4H-silicon carbide, complex of O at the C position and a C-site vacancy, ground-state configuration in each charge state by r²SCAN (remark: not checked against measurements) -> (+1/0) donor level above the valence band 1.40 eV, rate of change with pressure of ET − EV for the (+1/0) level 5 meV/GPa, linear pressure coefficient of E_CBM − ε(+1/0) -3 meV/GPa
wurtzite GaN alloyed with B at 16.7% of the cation sites, biaxially strained (+3%) (0001) film, single Ga40B8N48 SQS, coherent polarization reversal through the layered hexagonal phase by PBEsol (remark: not checked against measurements) -> switching barrier Eb 360.6 meV per formula unit, total energy change on polarization reversal with the dopant configuration frozen 5.0 meV per formula unit
α-quartz silica in P3_221, no. 154, complex of C at the O position and S at the O position, charge 0, atom: S with 1 C at 1.78 Å and 2 Si at 2.16 to 2.23 Å, part of the defect by r²SCAN -> QTAIM atomic charge of S in the ground state -0.90 e
diffusion of C along the fcc Rh Σ5 (210)[001] symmetric tilt GB by r²SCAN (remark: this method missed its lab check) -> energy of substitutional C relative to the lowest-energy C configuration there 1.29 eV, energy difference between interstitial C and the most stable state of C there 0.00 eV
COS adsorption complex on Si0.5Ge0.5(100)-(2x1) at an hydrogen coverage of one atom per dimer atom, adsorbed as the whole molecule, 0.82 per square nanometre by rev-vdW-DF2//r²SCAN+rVV10 (remark: not checked against measurements; one random arrangement of the alloy) -> adsorption energy (negative if bound) -0.20 eV
Si(110), with one H on each top Si atom, etch step (*Si)(*SiH)SiF2 + HF(g) → (*Si)SiF3 + *SiH2 (HF breaking the Si-Si chain bond; once the site has reacted with 1 HF), 1.25 nm² cell by HSE06-D3(BJ)//r²SCAN+rVV10 with a CCSD(T) cluster correction (remark: not checked against measurements) -> reactant adsorption energy (negative if bound) -0.23 eV, E(product) − E(separated reactants) -0.64 eV
non-crystalline In–Ga–Zn oxide with [In]:[Ga]:[Zn] = 1:4:1, O atom (bonded to 1 In, 1 Ga and 2 Zn; 3.59 Å from the defect) at an O vacancy holding one H (charge -1; as H on metal; the missing O was bonded to 1 In and 2 Ga; nearest metals Ga at 1.4 Å, In at 1.9 Å, Ga at 2.1 Å, In at 3.4 Å and Ga at 3.5 Å) by r²SCAN (remark: not checked against measurements; a learned potential made the glass; metals trap two of the electrons, and in HSE06 such forms are almost never as stable as charge +1; without the cell's charged background, about 0.2 eV higher per unit of positive charge; with the core hole its sign may differ) -> O 1s BE shift (initial state only) vs. mean O BE of the defect-free film -0.01 eV, initial-state contribution to the O 1s binding energy shift, referenced to the same atom with no defect present 0.04 eV
gallium arsenide (GaAs), complex of B at the Ga position and a H interstitial, charge +1, atom: B with 4 As at 2.14 to 2.17 Å, part of the defect by r²SCAN -> QTAIM atomic charge of B in the ground state 0.24 e